Computed values

formula, space group, system, theory, remark, result
Pd2Si, "P-62m, no. 189", "randomly located palladium vacancy defects (V_Pd), 18% of Pd sites, equivalent to 12.2 per 100 total lattice sites", PBEsol, "a cell changed shape, which a film might not allow", shortest distance from Si to the nearest Si 2.47 Å; shortest distance from Si to the nearest Pd 2.29 Å; shortest distance from Pd to the nearest Pd 2.69 Å
gas-phase formation of MoO2ClF and Al(CH3)2F from MoO2F2 and Al(CH3)2Cl via ligand exchange, -, -, collision-limit rate theory on CCSD(T)//ωB97X-D3(BJ), "not checked against measurements; no saddle was found, and the real rate may be far lower", "log10 of an upper bound on the rate constant in cm³ molecule⁻¹ s⁻¹ (100 °C, high-pressure limit) -9.5; log10 of an upper bound on the rate constant in cm³ molecule⁻¹ s⁻¹ (200 °C, high-pressure limit) -9.5; log10 of an upper bound on the rate constant in cm³ molecule⁻¹ s⁻¹ (300 °C, high-pressure limit) -9.4; log10 of an upper bound on the rate constant in cm³ molecule⁻¹ s⁻¹ (400 °C, high-pressure limit) -9.4"
a-BN (sp²), -, "one He atom, passing through a ring of 6 B and 6 N at one periodic cell's bottleneck, centred 1.81 Å from the nearest atom of the undisturbed structure, closest contact 2.02 Å between He of the gas and N of the glass", r2SCAN on r2SCAN+rVV10 geometries, not checked against measurements; the glass is a bond-switching model, "barrier to permeation (highest point of the easiest path through the glass, relative to the free gas) 1.66 eV; barrier to diffusion (highest point of the easiest path through the glass, relative to the lowest site) 1.66 eV"
a free-standing (100) film of 8 cation layers cut from tetragonal (P42/nmc) ZrO2, -, "indexed on a 3.6 × 3.6 × 5.2 Å cell, with 1 × (O replaced by 2 Cl) on each face per 37 Å² cell", r2SCAN+rVV10, not checked against measurements, "mean cation Bader charge in cation layer 1 (counted from the surface, mean of both faces) 2.60 e; mean cation Bader charge in cation layer 2 (counted from the surface, mean of both faces) 2.67 e; mean cation Bader charge in cation layer 3 (counted from the surface, mean of both faces) 2.68 e; mean cation Bader charge in cation layer 4 (counted from the surface, mean of both faces) 2.69 e"
charge-compensated wurtzite AlN with 2.08% of the cation sites and 2.08% of the N sites vacant, -, "mechanically free, Al47N47 cell, homogeneous polarity inversion along the layered hexagonal pathway", LDA, the same calculation in r2SCAN+rVV10 missed its lab check; real films switch at far lower fields, intrinsic coercive field from the path's steepest slope (forward) 24.3 MV/cm; intrinsic coercive field from the path's steepest slope (backward) 24.4 MV/cm
pristine Rh(111), -, "surface Rh atom (bonded to 9 Rh, and to Cl of the adsorbate; level with the adsorbate-free surface's top heavy atom; one of 3 alike) beside the adsorbed product of the step TiCl4 → TiCl3* + Cl*, coverage = 1.01/nm2", RPBE ΔSCF on r2SCAN+rVV10 geometries, "its lab check passed, but had no case like this; the product may have lower forms", "core-level Rh 3d5/2 binding energy (from the Fermi level, calibrated to one measured line) 306.90 eV; core-level Rh 3d5/2 binding-energy shift (relative to the substrate's own line) -0.32 eV"
the reactant complex of the gas-phase reaction Si(CH3)2(N(CH3)2)2 + HOSiH2OSiH2OH → Si(CH3)2(N(CH3)2)(OSiH2OSiH2OH) + HN(CH3)2, -, singlet; path: proton relay through the neighboring OH; second reactant: a molecular model of a pair of neighbouring silanols; surface modeled: silica, r2SCAN-D4//ωB97X-D3(BJ), not checked against measurements, enthalpy at 298 K relative to the separated reactants -66.9 kJ/mol
hydroxylated monoclinic HfO2(-111) with terminal and bridging OH densities of 2.3 and 2.3 nm⁻² respectively, -, "band of the O-H stretch of hydrogen-bonded OH bonded to two Hf (the lower in wavenumber of 2 such; one mode per cell) at the reacting site after the step O-H* + HfI4 → O-HfI3* + HI, cell area 1.3 nm²", rev-vdW-DF2, such values missed their lab check in r2SCAN+rVV10; the product may have lower forms, harmonic wavenumber 2824 cm-1
"calcium- and tin-codoped wurtzite GaN, with 25% and 25% of cation sites occupied, respectively", -, "0 GPa, Ga24Ca12Sn12N48 quasirandom supercell, single configuration, one polar domain", r2SCAN, "not checked against measurements; the gap is narrow, which makes responses unsure", elastic constant C11 216 GPa; elastic constant C12 105 GPa; elastic constant C13 94 GPa; elastic constant C33 212 GPa; elastic constant C44 59 GPa
AlCl2F adsorbed on CoAl(110) exposing both Al and Co atoms, -, -, detailed balance with unit sticking on rev-vdW-DF2, "this method missed its lab check on binding energies; some starts fell apart, so it may be short-lived", log10 of the desorption rate constant in s⁻¹ (200 °C) -3.8; log10 of the desorption rate constant in s⁻¹ (300 °C) -0.2; log10 of the desorption rate constant in s⁻¹ (400 °C) 2.3
(110) facet of MgF2, -, "reaction Mg* + 2 F* + 2 SiH4(g) → Mg vacancy + MgH2(g) + 2 SiH3F(g) at a top Mg atom (originally bonded to 5 F), 1.58 nm² surface cell", r2SCAN+rVV10, this method missed its lab check on which materials etch, overall reaction energy per atom removed 7.38 eV
interstitial B at the Σ5 (210)[001] symmetric tilt grain boundary in L12 Al3Sc, -, 0.89 solute atoms per nm², r2SCAN, not checked against measurements, segregation energy from the same sort of site in bulk Al3Sc (negative if bound) (most stable site) -0.89 eV
gaseous TiF4(PMe3), -, name: tetrafluoro(trimethylphosphine)titanium, ωB97M-V without VV10//ωB97X-D3(BJ), not checked against measurements, mean static electronic polarizability 14.8 Å³
Cl-covered Si(001)-2×1, -, "reaction H(g) + Cl* → HCl(g) (abstraction by a radical) at a surface Ge atom next to Ge, 2.36 nm² cell", transition-state theory on HSE06-D3(BJ)//r2SCAN+rVV10 with a CCSD(T) cluster correction, r2SCAN+rVV10 missed its lab check on barriers, "log10 of the rate of crossing the barrier in s⁻¹ (from the gas at 1 Torr, per free site, 400 °C) 4.3; log10 of the rate of crossing the barrier in s⁻¹ (from the gas at 1 Torr, per free site, 600 °C) 4.8; log10 of the rate of crossing the barrier in s⁻¹ (from the gas at 1 Torr, per free site, 800 °C) 5.1; log10 of the rate of crossing the barrier in s⁻¹ (from the gas at 1 Torr, per free site, 1000 °C) 5.3"
extra Zn atom in amorphous SiOₓ with x = 1.75, -, "charge +2, Fermi level at the gap centre, ⟨lowest-energy site⟩ averaged over the simulation cells", r2SCAN, not checked against measurements; the glass is a bond-switching model, solution energy (against bulk Zn) 4.17 eV; solution energy (against a free Zn atom) 2.70 eV
gas-phase reaction MoO2(Me-amd)2 + NH3 → MoO2(NH2)(Me-amd) + HMe-amd, -, "Me-amd: N,N'-dimethylacetamidinato", PBE0-D3(BJ), -, magnitude of the transition state's imaginary frequency 1030 cm-1; N-H distance in the transition state (breaking bond) 1.240 Å; Mo-N distance in the transition state (breaking bond) 3.405 Å; N-H distance in the transition state (forming bond) 1.318 Å; Mo-N distance in the transition state (forming bond) 2.155 Å
reaction Al(acac)I2* → Al(acac)I* + I* on Al-terminated θ-CuAl2(001), -, acac: acetylacetonate, harmonic transition-state theory on RPBE//rev-vdW-DF2, an adsorbate has partly split, log10 of the forward rate constant in s⁻¹ (200 °C) 11.7; log10 of the forward rate constant in s⁻¹ (300 °C) 11.8; log10 of the forward rate constant in s⁻¹ (400 °C) 11.9
an isolated pair of neutral K and Br atoms, -, "lowest electronic state found, head-on collision, by centre-of-mass energy", scalar-relativistic Hartree-Fock, not checked against measurements, distance of closest approach (at 1 eV) 2.078 Å; distance of closest approach (at 3 eV) 1.969 Å; distance of closest approach (at 10 eV) 1.740 Å; distance of closest approach (at 30 eV) 1.421 Å; distance of closest approach (at 100 eV) 1.074 Å; distance of closest approach (at 300 eV) 0.793 Å
Ce-doped polar orthorhombic ZrO2 (Pca2₁) with Ce on 6.25% of cation sites, -, "(111) film, 0% epitaxial strain, one Zr30Ce2O64 SQS supercell", LDA, not checked against measurements, lattice constant a 5.225 Å; lattice constant b 5.048 Å; lattice constant c 5.063 Å
4H-SiC, P63mc, "F on C's site next to interstitial O, in its lowest form at each charge", HSE06, not checked against measurements, "relaxation volume (charge +1, Fermi level at the valence band top) 9.5 Å³; relaxation volume (charge +1, Fermi level at the conduction band bottom) 9.9 Å³; slope of the formation energy with tensile biaxial strain in the (001) plane (charge +1, Fermi level at the valence band top) -267 meV/%; slope of the formation energy with tensile strain under uniaxial stress along [100] (charge +1, Fermi level at the valence band top, minimum over orientations) -155 meV/%; slope of the formation energy with tensile strain under uniaxial stress along [100] (charge +1, Fermi level at the valence band top, maximum over orientations) -8 meV/%"
(110) face of rutile TiO2 without adsorbates, -, "reaction Ti* + MoF6(g) → [1 Mo in Ti's place, with 2 F adsorbed]* + TiF4(g) at a top Ti atom (originally bonded to 5 O), 1.15 nm² surface cell", RPBE//r2SCAN+rVV10, not checked against measurements; sensitive to the slab's thickness, reaction energy of the conversion -1.98 eV
gas-phase dissociation SiEt2Cl → SiEtCl + C2H5, -, -, PBE0-D3(BJ)//ωB97X-D3(BJ), not checked against measurements, bond dissociation energy at 0 K 2.35 eV
the gas-phase reaction WF6 + SiH(NH2)3 → WHF5 + SiF(NH2)3, -, second reactant: a molecular model of a hydride on nitride; surface modeled: silicon nitride, ωB97M-V//ωB97X-D3(BJ), -, Eckart tunneling factor at the highest transition state (100 °C) 1; Eckart tunneling factor at the highest transition state (200 °C) 1; Eckart tunneling factor at the highest transition state (300 °C) 1; Eckart tunneling factor at the highest transition state (400 °C) 1
Σ39 (752)[-111] symmetric tilt grain boundary in bcc Mo, -, -, PBEsol + Landauer transport, the same calculation in r2SCAN missed its lab check, specific resistance 0.766 fΩ m²; mean electron reflection probability 48.5 %; Landauer conductance per area 0.6333 ×10¹⁵ S/m²
alpha-quartz SiO2, -, "germanium–oxygen defect pair (Ge(Si)–O(i)), defect charge of -2", r2SCAN, such values missed their lab check, "initial-state O 1s binding-energy shift from the perfect crystal (one atom 3.0 Å from the defect's centre, the higher in value of 2 sorts there) -1.69 eV; initial-state O 1s binding-energy shift from the perfect crystal (one atom 3.2 Å from the defect's centre, the lower in value of 2 sorts there) -2.36 eV; initial-state O 1s binding-energy shift from the perfect crystal (one atom 3.2 Å from the defect's centre, the higher in value of 2 sorts there) -1.70 eV; initial-state O 1s binding-energy shift from the perfect crystal (one atom 3.3 Å from the defect's centre) -1.59 eV; initial-state O 1s binding-energy shift from the perfect crystal (one atom 4.0 Å from the defect's centre, the lower in value of 2 sorts there) -2.62 eV; initial-state O 1s binding-energy shift from the perfect crystal (one atom 4.0 Å from the defect's centre, the higher in value of 2 sorts there) -1.94 eV"
pristine (001) facet of C54-type TiSi2, -, "C atom (bonded to 3 H and C) of intact adsorbed GaEt3, coverage = 0.64/nm2", r2SCAN on r2SCAN+rVV10 geometries, "the thin slab distorts; the surface is metastable, as it has a lower form; at best metastable, as a reacted form is lower", "Bader charge of C (ground state) 0.04 e; Bader charge of C (with the core hole, counting its charge) -1.11 e; adsorbate's gain of Bader electrons with the core hole (which overstates the charge transfer) 0.43"
gaseous PtBr2(CO)⁺, -, "doublet, cation of: dibromo(carbonyl)platinum", ωB97X-D3(BJ), -, zero-point energy 0.280 eV; lowest harmonic wavenumber 61 cm-1; highest harmonic wavenumber 2325 cm-1
"indium zinc oxide (amorphous, 1 In per 2 Zn)", -, "Zn atom (bonded to 4 O; 3.48 Å from the defect) at an O vacancy holding one H (charge +1; as H on metal; the missing O was bonded to 2 In and 2 Zn; nearest metals Zn at 1.9 Å, In at 2.1 Å, In at 2.3 Å, Zn at 2.9 Å and Zn at 3.5 Å)", r2SCAN, such values missed their lab check; a learned potential made the glass, quadrupole coupling C_Q of ⁶⁷Zn -11.6 MHz; field-gradient asymmetry η 0.64
2H-WS2, P63/mmc, "vanadium (V, which isn't a vacancy) on W's site", DD-RSH-CAM, this method missed its lab check on levels, zero phonon line (electron capture at charge 0) 1.33 eV; relaxation energy (electron capture at charge 0) 0.02 eV; emission peak if radiative (electron capture at charge 0) 1.31 eV; emission width at 300 K (electron capture at charge 0) 0.07 eV
Cu2O, "Pn-3m, no. 224", substitutional cadmium on the copper site (Cd(Cu)), r2SCAN with HSE06 band edges, "spin-orbit coupling matters here, and is left out; this method missed its lab check", transition level above valence band (+1/0) 1.25 eV; transition level below conduction band (+1/0) 0.79 eV; transition level above valence band (0/-1) 1.78 eV; transition level below conduction band (0/-1) 0.25 eV
Si2N2O, Cmc21, "Cu on Si's site, charge -2, spin 1/2, about C1 symmetry, nucleus: Cu with 1 O at 1.85 Å and 3 N at 1.89 to 2.02 Å, part of the defect and with the most spin", HSE06, "transition-metal guests' couplings missed their lab check; the orbital term is left out, and may be large", axial ⁶³Cu hyperfine coupling b (A∥ = a + 2b) 241 MHz
CH2C* → CHC* + H* on the Si-terminated Mo3Si(110) surface, -, -, harmonic transition-state theory on rev-vdW-DF2, this method missed its lab check on barriers, "log10 of the forward rate constant in s⁻¹ (200 °C) 2.7; log10 of the forward rate constant in s⁻¹ (300 °C) 4.5; log10 of the forward rate constant in s⁻¹ (400 °C) 5.8; log10 of the backward rate constant in s⁻¹ (300 °C, per site at unit coverages) 8.8"